Simulation summary

ZrSiO₄ in I4₁/amd, N-for-O substitution (N_O), Q = +3, S = 1, ~C1 by r2SCAN on HSE06 geometries (remark: this charge is never the stable one; a lower, rearranged state exists) → spin population summed over all N atoms 1.48 electrons, spin population summed over all O atoms 0.48 electrons, spin population summed over all Si atoms 0.02 electrons, spin population summed over all Zr atoms 0.02 electrons
short-circuited Al/PbTiO₃/Al heterostructure (tetragonal P4mm film, all layers (001)-oriented), 16 cation layers, TiO₂ below, PbO above, fcc Al lattice-matched to the film, abrupt interfaces, monodomain, polarization oriented away from the top interface by r2SCAN+rVV10 (remark: not checked against measurements; an electrode reconstructed; carriers spilled into the film in r2SCAN+rVV10, so barriers and fields reflect a pinned band edge, not the interface) → zero-field out-of-plane polarisation of the structure at the centre of the film 70.0 μC/cm²
2H-WSe₂, H at an interstitial site adjacent to a Cl-for-Se substitution (Hᵢ–Cl_Se), 2H polytype, at the measured lattice, charge -1, Cs symmetry, local vibrational mode: the 2nd highest of 3 by HSE06 hybrid DFT → harmonic wavenumber 1293 1/cm
bare AlN(10-10), O atom (bonded to 3 Al of the surface) of reacted W(CO)6 (split into C6O5W (on Al and N) and O (on Al)), coverage 1.08 per nm² by PBEsol ΔSCF on r2SCAN+rVV10 geometries (remark: its lab check passed, but had no case like this; other products may be lower) → O 1s binding energy (referenced to the vacuum level of the adsorbate-free surface, calibrated to one measured line) 536.34 eV
Sc-doped polar orthorhombic Hf₀.₅Zr₀.₅O₂ (Pca2₁) with Sc on 12.5% of cation sites and charge-compensating vacancies on 3.12% of O sites, 0% biaxially strained (001) film, disorder represented by a single Hf₁₄Zr₁₄Sc₄O₆₂ SQS, concerted polarization flip, polar and spacer layers exchanging roles by GGA-PBEsol (remark: not checked against measurements) → ΔE_sw (switching barrier) 37.0 meV per formula unit, end-point energy difference of the switching path (final minus initial) at fixed dopant arrangement 28.7 meV per formula unit, half of the polarisation reversal 2P_s along the c-axis 41.1 μC/cm²
Si vacancy near the SiO₂/relaxed Si₀.₅Ge₀.₅(001) interface, 3.3 Å inside Si₀.₅Ge₀.₅ measured from interface 2, 2 Ge + 2 Si first neighbours, Fermi energy at the top of the Si₀.₅Ge₀.₅ valence band, μ_Si referenced to Si by HISS (remark: one site in one model; a nearby site is lower; a lower state of another sort isn't counted; includes a wider rearrangement of the stack; not checked against measurements) → defect formation energy E_f for q = 0 3.80 eV
diamond (C), substitutional S atom adjacent to a substitutional Al atom (S_C–Al_C), charge 0, spin 1/2, about Cs symmetry, nucleus: Al with 6 C at 1.74 to 2.33 Å and 1 S at 2.01 Å, part of the defect, 2.01 Å from the atom with the most spin by HSE06 hybrid DFT (remark: the isotropic part lacks core polarization) → ²⁷Al isotropic hyperfine coupling constant 2.93 MHz, axial part b of the aluminum-27 hyperfine interaction (A∥ = A_iso + 2b) -0.39 MHz
molybdenum phosphide MoP in P6̄m2, Pt-for-P substitution (Pt_P) by r2SCAN meta-GGA (remark: not checked against measurements) → solution energy of Pt relative to bulk Pt and bulk P 3.11 eV
aqueous oxidation of the Si-H bond of Si-H at a corner of a ten-atom cage cut from silicon and capped with H, as on a (111) face (a cluster model of silicon) by H2O2, microsolvated by 3 additional waters, etchant at 1 mol L⁻¹, alternative to the lowest-energy path found, oxidation in a single step by ωB97M-V/SMD//B3LYP-D4 (remark: this method missed its lab check) → Gibbs free energy of activation ΔG‡ at 25 °C for the greatest climb from the reactants or any previously reached minimum 150.2 kJ/mol
clean GaP(001)-2×4 with mixed dimers, reaction In(CH3)3(g) → In(CH3)2* + CH3* (dissociative adsorption; In(CH3)2 goes to the P atom and CH3 to the Ga atom) at the two atoms of one dimer (bare Ga and bare P), 2.36 nm² cell by HSE06-D3(BJ)//r2SCAN+rVV10 (remark: not checked against measurements) → ΔE_ads before reaction (negative if bound) -1.08 eV
monoclinic HfO₂, Ti-for-Hf substitution adjacent to a Lu-for-Hf substitution (Ti_Hf–Lu_Hf), ground-state configuration in each charge state by r2SCAN meta-GGA (remark: not checked against measurements) → P_min (q = -1, E_F at VBM), lowest principal value of the elastic dipole tensor P_ij (P > 0 for expansion) -3.5 eV, intermediate principal value of the force dipole tensor (elastic dipole, positive for dilation of the crystal) in the -1 charge state, E_F at the valence band top 0.8 eV, largest principal value of the elastic dipole tensor in charge state -1 with the Fermi level at the VBM (positive for lattice expansion) 4.4 eV
glassy HfSiO₄, reaction Si-O + HCl → Si-Cl + H-O of one molecule with one Si-O bond, scission of one typical 1.65 Å bond, first shell of attacked Si: 4 O, of departing O: 1 Si + 2 Hf, O-centered angles involving this bond 125° and 137° by transition-state theory on r2SCAN+rVV10 (remark: not checked against measurements; a learned potential made the glass; may be several orders of magnitude too high; the search is unsure in glasses with a metal; the highest of 2 saddles; rough, as the saddle's unstable mode wasn't resolved; leaves out any barrier to the bond's final parting; no tunnelling or back reaction) → log₁₀ of the elementary-step rate constant in s⁻¹ once the molecule has reached the bond, at 25 °C -17.3, log10(r/s⁻¹) for the per-bond rate r at 25 °C and an equilibrium gas pressure of 1 bar -42.7
HfZrO4 in Pc, Y on Hf's site next to a vacancy of O, polar orthorhombic phase, Hf and Zr in alternate (001) planes, charge 0, spin 1/2, on the O site with 2 Hf and 1 Zr at a mean 2.11 Å, about C1 symmetry, nucleus: Zr with 7 O at 2.04 to 2.28 Å, 3.54 Å from the atom with the most spin by PBEsol on HSE06 geometries → quadrupole interaction constant eQV_zz/h for zirconium-91 22.3 MHz, net spin within the atom's Voronoi cell 0.008 electrons
low-density amorphous InGaZnO₄ (5.53 g/cm³), H atom (neighbours Zn at 1.61 Å (which has 3 O), In at 2.13 Å (4 O); nearest O at 2.50 and 2.81 Å) at an O vacancy with one H 2.6 Å away (charge 0; as H on metal; the missing O was bonded to 1 Ga and 3 Zn; the metals nearest to the vacant site are Ga at 2.0 Å, Zn at 2.3 Å, Zn at 2.6 Å, Zn at 2.8 Å and Zn at 3.3 Å) by r2SCAN meta-GGA (remark: not checked against measurements; a learned potential made the glass; the structure isn't a minimum in HSE06; it may ionize in a larger cell; this form is never the stable one in HSE06) → isotropic hyperfine coupling a_iso(¹H) 24.3 MHz, principal value of A(¹H) with the smallest magnitude 23.0 MHz, middle eigenvalue of the ¹H hyperfine matrix (ordered by magnitude) 23.1 MHz, largest-magnitude eigenvalue of the ¹H hyperfine matrix 26.9 MHz
amorphous In-Zn oxide (In:Zn = 1:2), O atom (bonded to 2 In and 2 Zn; to 2 In and 3 Zn without the defect; 2.99 Å from the defect) at interstitial H (charge -1; as a hydroxyl; nearest metals Zn at 2.4 Å, Zn at 2.5 Å, In at 2.9 Å, Zn at 3.0 Å and In at 3.1 Å) by LAK on r2SCAN geometries (remark: such values missed their lab check; a learned potential made the glass; it may ionize in a larger cell; metals trap two of the electrons, and in HSE06 such forms are almost never as stable as charge +1; includes a lasting rearrangement of the glass) → electric quadrupole coupling constant C_Q of the O-17 nucleus 2.86 MHz
H₃PO₄-induced scission of the Si–O linkage of Si(OH)₃-OH in the aqueous phase, plus 4 explicit H2O, etchant conc. 1 M, proceeding associatively by PBE0-D3(BJ)/SMD//B3LYP-D4 (remark: this method missed its lab check; the change with temperature is unreliable) → per-bond log10 TST rate (rate in s⁻¹) for 1 M etchant at T = 80 °C 1.7, per-bond log10 TST rate (rate in s⁻¹) for 1 M etchant at T = 160 °C 1.8
the reaction Al(CH3CH(CH2)CH3)(Cp)* → Al(CH3CH(CH2)CH3)* + (Cp)* on Al/Ru-terminated RuAl(110) by optB88-vdW//rev-vdW-DF2 (remark: the same calculation in rev-vdW-DF2 missed its lab check; an adsorbate's ring lies on the surface, and has nearly left its metal) → intrinsic activation energy of the surface step, from the adsorbed reactant 0.10 eV
amorphous GaZnO_x (Ga/Zn = 1/2), O atom (bonded to 2 Ga and 1 Zn at 1.85 to 1.96 Å), quenched structure 7, no defects by r2SCAN with semicore states (remark: such values missed their lab check; a learned potential made the glass) → electric quadrupole coupling constant C_Q of the O-17 nucleus 5.26 MHz
Cu (fcc) sigma-3 (112)[11̄0] symmetric tilt grain boundary containing Nb, one impurity atom per 0.63 nm² by GGA-PBEsol (remark: the same calculation in r2SCAN missed its lab check) → E_seg,min (from a bulk Cu substitutional site, negative if bound) -0.33 eV
amorphous La2Si2O7, reaction Si-O + NH3 → Si-NH2 + H-O of one molecule with one Si-O bond, at one 1.63 Å bond picked for a low transition state, with the attacked Si bonded to 4 O, and the leaving O to 1 Si and 2 La at angles of 100° and 130° to the bond by PBE0-D3(BJ) on r2SCAN+rVV10 geometries (remark: a learned potential made the glass) → theoretical E_g(Γ) before the molecule arrives 6.59 eV, theoretical cell bandgap at the Γ point with the molecule adjacent, prior to reaction 6.79 eV, theoretical Γ-point band gap of the product supercell 6.80 eV
PtAl2 in Fm-3m, C migration by the interstitial mechanism, at rest C takes a site of Pt and pushes that atom out, under 1 bar each of CH4 and H2, as if the solution stayed dilute and no compound formed by RPBE + harmonic transition-state theory on rescaled r2SCAN geometries and vibrations (remark: not checked against measurements; the lowest interstitial has a host atom off its site, which may take a high barrier to reach; in the undisturbed crystal it would dissolve less, bind to vacancies more strongly and perhaps move faster) → log10 permeability in atoms/(m·s) at 100 °C -33.5, log10 permeability in atoms/(m·s) at 400 °C -6.0, log10 permeability in atoms/(m·s) at 800 °C 7.0
cubic BAs in F4̄3m, Cr-for-B substitution (Cr_B), net spin moment: 3 μB for charge 0, 4 μB for charge -1 by HSE06 hybrid DFT (remark: such energies were too low in their lab check) → E_em^vert (e⁻ capture, initial q = 0) 0.54 eV, vertical excitation energy from the defect level to the CBM, initial charge state -1 0.87 eV, vertical emission energy for recombination of a valence band hole with the defect in charge state -1 0.95 eV, vertical photoionization energy for hole emission from charge state 0 1.28 eV
amorphous InZnO_x (In/Zn = 1/3), O atom (bonded to 2 In and 2 Zn; 3.31 Å from the defect) at an O vacancy holding one H (charge -1; as H on metal; the missing O was bonded to 3 In and 1 Zn; nearest metals Zn at 1.8 Å, In at 1.9 Å, Zn at 2.0 Å, In at 2.8 Å and In at 3.7 Å) by LAK on r2SCAN geometries (remark: such values missed their lab check; a learned potential made the glass; it may ionize in a larger cell; metals trap two of the electrons, and in HSE06 such forms are almost never as stable as charge +1; includes a lasting rearrangement of the glass) → electric quadrupole coupling constant C_Q of the O-17 nucleus 2.99 MHz
bare anatase TiO2(101), C atom (bonded to O, and to Ti of the surface) of intact adsorbed CO, coverage 0.86 per nm² by PBEsol ΔSCF on r2SCAN+rVV10 geometries (remark: less sure, as electrons probably drifted into a level that the hole pulls down) → C 1s binding energy (referenced to the vacuum level of the adsorbate-free surface, calibrated to one measured line) 294.09 eV